RPBE//r2SCAN+rVV10 predicts that the reaction SnH2* → SnH* + H* (decomposition of an adsorbed fragment; the group's H moves to a surface Ge atom that is bonded to its site) bridging neighbouring atoms of two dimers in one row (Si and Si) on otherwise clean 2×1 surface of fully strained Si0.5Ge0.5(001) on Si, in-plane strain −2.0% (2.36 nm² surface cell) (remark: not checked against measurements; one random arrangement of the alloy) has a reaction energy into the product at the optimal site identified of -0.37 eV.

PBE0-D3(BJ) on r2SCAN+rVV10 geometries gives one Kr atom in amorphous ZrSiO4 network (bottleneck of one cell, d(center–nearest atom) = 1.65 Å in the unperturbed host, guest–host d_min = 2.58 Å for Kr···O) (remark: not checked against measurements; a learned potential made the glass; bonds of the glass change; what the saddle joins is unconfirmed) a permeation energy barrier ΔE_perm (top of the easiest pathway through the glass, with the free gas as zero) of 3.62 eV and a diffusion barrier (highest point on the lowest-barrier path through the glass, relative to the lowest-energy site) of 3.64 eV.

r2SCAN+rVV10 gives the band of the rock of CH3 bonded to C (mixed with the C-C stretch of CH3 bonded to C; 2 modes per cell) at the reacting site after the step O-H* + Ru(EtCp)(dmpd) → O-Ru(EtCp)* + Hdmpd (dmpd = 2,4-dimethylpentadienyl) on (101)-oriented alpha-cristobalite SiO2 with 4.9 Q3 Si-OH surface sites per nm² (cell area 1.6 nm²) (remark: the product may have lower forms) a portion of the band attributable to the stated motion of 38 %.

DFT (r2SCAN) predicts that an In atom (bonded to 5 O; 2.83 Å from the defect) at interstitial H (charge +1; as a hydroxyl; nearest metals Zn at 2.4 Å, In at 2.6 Å, Zn at 2.7 Å, In at 2.7 Å and In at 2.8 Å) in amorphous In-Zn oxide (In:Zn = 5:1) (remark: such values missed their lab check, which had only other elements; a learned potential made the glass) has a QCC C_Q for In-115 of 299 MHz and a quadrupolar asymmetry of 0.45.